First-principles data

When neutral interstitial tin in Mg4GaSn3 [P4/mmm] (32-atom cell) is calculated with r2SCAN+SOC (remark: doubtful), the density of states within about 0.4 eV of the Fermi energy is 0.406 states/eV per atom.
We ran PBEsol+D3(BJ) on Ca2ZnNBi [P4/mmm] and found that its density of states within about 0.4 eV of the Fermi energy is 0.134 states/eV per atom.